- Cd5ZnS5Se in P2, monoclinic: GGA-PBEsol cell volume per atom 24 Å^3/atom
- BeTeO4 in I-4, +1.8% shear strain between [100] and [001]: r²SCAN softest optical mode frequency at q = 0 (negative if unstable) 157.4 cm⁻¹, average electronic part of the relative permittivity 2.861, polarization-averaged long-wavelength refractive index 1.691